Simulation summary

formula	space group	case	functional	result
Pd4Cu5	I4/mmm	(110) surface, 5.7 Å film	DFT (PBEsol)	surface energy γ 1.83 J/m^2
PdCuSn4	Fmmm, orthorhombic	point defect Va_Pd×, 24-atom supercell, elemental reference states	DFT (PBEsol)	E_f 1.27 eV